## AlY2H2 [Cmcm], (061)-oriented surface
r²SCAN results
WF: 3.54 eV

## UAu4 [I4/m], (110) surface
r²SCAN results
r2SCAN E_ads(H2O, molecular): -0.65 eV

## PbBiSe2F [P4/nmm]
r2SCAN+rVV10 results
B0: 54 GPa

## SnCdSbP [I212121]
HSE06 results
calculated direct band gap: 0.38 eV
calculated band gap with SOC: 0.22 eV

## VAl8Be8Si7N24 [P1]
r²SCAN results
formation energy from the elements: -1.40 eV/atom

## Ca2Ba2As2O [I4/mmm]
r2SCAN+rVV10 results
elastic shear modulus: 34 GPa
elastic modulus: 84 GPa

## GaInCuAgTe4 [I-4]
r2SCAN+rVV10 results
theoretical density: 5.99 g/cm3
cohesive energy (E_coh): 3.16 eV/atom

## rock-salt SrS, (100)-oriented surface
r²SCAN results
γ_surf: 0.46 J/m^2

## Mn3Pd5Sn2 [R-3m], (10-11) surface
r²SCAN results
γ_surf: 1.33 J/m^2

## CsYCdTe3 [Cmcm]
r²SCAN results
formation energy from the elements: -1.32 eV/atom

## Fe3Co7 [P4/mmm], (105) surface
r²SCAN results
WF: 4.84 eV

## Hf24PbGe7O64 [P-42m]
r²SCAN results
formation energy from the elements: -3.26 eV/atom

## Hf3C2 [Fddd]
r²SCAN results
cell volume per atom: 14.9 Å3/atom

## LiKSi2O5 [P21]
r²SCAN results
elastic shear modulus: 36 GPa
elastic modulus: 85 GPa

## Ga11VNb18 [C2], dilute V solute
r²SCAN results
remark: with the V on Nb
solution energy E_sol of the solute: 0.06 eV
dopant ΔH_sol at saturation: 0.35 eV
ΔV per solute atom: -3.5 Å^3
solute-vacancy binding energy: 0.21 eV

## Ir2Ti2La [I4/mmm], (001)-oriented surface
RPBE results
ΔE_CO* (RPBE): -1.53 eV

## ZrSc2N3 [Immm]
r²SCAN results
theoretical density: 5.33 g/cm3
E_hull (compound itself excluded from the hull): -1 meV atom⁻¹
cohesive energy (E_coh): 6.83 eV/atom
density of states at the Fermi level: 0.19 per eV per atom

## NaYIrO4 [Amm2], neutral O vacancy
r²SCAN results
change in net magnetic moment per vacancy: -0.27 μB

## TiNa2O3 [C2/c]
r²SCAN results
cell volume per atom: 10.9 Å3/atom

## Sc3CS2 [Immm]
r²SCAN results
B0: 118 GPa

## SnCrRh2 [I4/mmm]
r²SCAN results
elastic shear modulus: 93 GPa
elastic modulus: 240 GPa

## TiPb4O10 [P-1]
HSE06 results
cell volume per atom: 13.1 Å3/atom

## PbBi2S4 [Pnma]
r2SCAN+rVV10 results
formation energy from the elements: -0.52 eV/atom

## SnZrY [I4/mmm]
r2SCAN+rVV10 results
cell volume per atom: 26.1 Å3/atom

## SrLi2I4 [Pnma]
HSE06 results
calculated bandgap: 4.24 eV

## HfTaB2 [Amm2]
r2SCAN+rVV10 results
elastic shear modulus: 201 GPa
elastic modulus: 475 GPa

## Rh4Ni2Ce2B [I4/mmm], (101)-oriented surface
the study of adsorption in HSE06+D4 (starting from r2SCAN's structures) results
ΔE_ads of O (HSE06-D4): -0.85 eV
ΔE_ads of N (HSE06-D4): -0.09 eV
HSE06-D4 adsorption energy of N relative to that of O: 0.76 eV

## Bi2Sr2Te5 [P-3m1]
vdW-DF-cx results
magnetic moment: 0.00 μ_B/atom

## Ga4Ba5Se10 [Cmme]
r²SCAN results
elastic shear modulus: 21 GPa
elastic modulus: 53 GPa

## Sc2SeS2 [Immm]
r2SCAN+rVV10 results
B0: 62 GPa

## AlCo3U2 [P63/mmc]
r²SCAN results
B0: 148 GPa

## SnNbTi2 [Cmcm]
r²SCAN results
magnetic moment: 0.00 μ_B/atom